Compound	Space group	Case	Theory	Remark	Work function Φ [eV]
Sc3Co2Pd	P4/mmm	(110) surface, 6.7 Å film	r2SCAN+rVV10	-	4.06
tetragonal Sn4Cu(101)	P4/nbm	thickness t = 6.4 Å	HSEsol	-	4.26
orthorhombic MoTi(010)	Pmmn	thickness t = 7.9 Å	v2-sregTM	-	3.62
tetragonal Pt2YMg4(001)	P4_2/mnm	thickness t = 8.9 Å	r²SCAN	-	3.84
orthorhombic W2Ta3C5(001)	Immm	thickness t = 15.5 Å	PBEsol	-	4.70
La3W2N6	I4/mmm	(101) surface, 7.8 Å film	r²SCAN	-	2.80
Ca2LaIr	Pnma	(010) surface, 14.4 Å film	PBEsol	-	2.64
LaIrSn	P-62m	(10-10) surface, 12.9 Å film	r²SCAN	-	2.75
hexagonal CoW(10-10)	P6_3/mmc	thickness t = 12.4 Å	r²SCAN	-	4.82
rhombohedral Ag2Pt3(10-11)	R-3m	thickness t = 4.8 Å	r2SCAN+SOC	-	5.16
orthorhombic NiNbSi(001)	Pnma	thickness t = 10.5 Å	BEEF-vdW	-	4.31
orthorhombic MoZrSi(100)	Pnma	thickness t = 3.5 Å	HSE06	-	3.04
hexagonal In2MgP2(10-10)	P6_3/mmc	thickness t = 6.8 Å	LDA	-	4.88
BaPd2Ga	P63/mmc	(11-20) surface, 8.8 Å film	HSE06	-	3.00
MgYPt2Si2	P-3m1	(11-20) surface, 6.3 Å film	r²SCAN	-	4.27
Au2MgCa	-	film, in (10-10) orientation,, ca. 9 Å thick, in the ordered crystal's own setting, outermost Au sites occupied by Cu	vdW-DF-C09	-	2.59
Ba3Pd2Ge4	-	(110) film, about 8 Å thick (on the ordered crystal's own axes), with Pt for the outermost Pd	r²SCAN	-	3.16
tetragonal NiZrHf2(110)	P4/mmm	thickness t = 6.7 Å	r2SCAN+rVV10	-	3.95
tetragonal ZrYAs(100)	P4/nmm	thickness t = 10.2 Å	vdW-DF-cx	-	3.66
orthorhombic NiCuMg2Ge2(010)	Ibam	thickness t = 6.2 Å	r²SCAN	-	3.61
tetragonal Y4AsTe3(100)	I4/mmm	thickness t = 9.0 Å	r²SCAN	-	2.80
RhPdZnAl	P4mm	(110) surface, 10.7 Å film	HSE06	-	4.77
Mg2LaZn4	I4/mmm	(100) surface, 3.5 Å film	HSE06	-	3.81
MoP	-	film, in (110) orientation,, thickness of about 8 Å, with substitution of the outermost P by N	TM	-	3.86
oP10-CrB4(001)	-	thickness t = 4.2 Å	LDA	-	4.92
AlCu8	-	film, in (100) orientation,, approximately 8 Å thick, {110} in cubic notation, with silver replacing the outermost copper	SOGGA	doubtful	4.25
NbNi3	Pmmn	(001) surface, 9.0 Å film	mTASK	doubtful: the run may have ended in a false, metastable or unconverged electronic or spin state	3.59
CaPt4Ge2	P42/mnm	(001) surface, 5.9 Å film	r2SCAN+SOC	-	4.42
tetragonal RhTa(001)	P4/nmm	thickness t = 17.9 Å	r²SCAN	-	3.60
hexagonal Cu4Sc3Si2(10-10)	P-62m	thickness t = 16.4 Å	r²SCAN	-	3.47
monoclinic ZnAg4(100)	C2/m	thickness t = 9.5 Å	r²SCAN	-	3.97
tetragonal AgPt4(110)	I4/m	thickness t = 13.3 Å	HSE06	-	5.32